Calculated properties

| Compound | Case | Theory | Remark | Result |
|---|---|---|---|---|
| amorphous SiO2 surface model (OH coverage = 4.1 nm⁻²) | band of the antisymmetric C-H stretch of CH3 bonded to C (5 modes per cell) at the reacting site before the step O-H* + O-Hf(NEtMe)3* → (O)2Hf(NEtMe)2* + HNEtMe (earlier: Hf(NEtMe)4 binds at O-H and loses NEtMe as HNEtMe), computational cell 1.5 nm² in area | rev-vdW-DF2 | not checked against measurements; one small patch, and a learned potential made the glass | infrared band strength per cell for out-of-plane polarisation 32 km/mol |
| clean Si(001)-2×1 | band of the scissor of SiH2 bonded to two Si (one mode per cell) at the reacting site after the step SiH2(g) → SiH2* (at the two atoms of one dimer (bare Si and bare Si)), 2.4 nm² cell | DFT-PBEsol | not checked against measurements; the product may have lower forms; rough, from few k-points | in-plane infrared intensity Ix + Iy per cell 1.6 km/mol |